With PBE0-D3(BJ)//ωB97X-D3(BJ), we obtain for the gas-phase dissociative ionization e⁻ + GaMe2(nPr) → GaMe(nPr) + CH3⁺ + 2 e⁻ (remark: not checked against measurements) an E_th (thermochemical, 0 K) of 13.12 eV. With B2GP-PLYP-D3(BJ)//ωB97X-D3(BJ), we obtain for the gas-phase dissociative ionization e⁻ + SbCl2(OEt) → SbCl2⁺ + OEt + 2 e⁻ (remark: not checked against measurements; a structure keeps a stray imaginary mode) an E_th (thermochemical, 0 K) of 11.45 eV.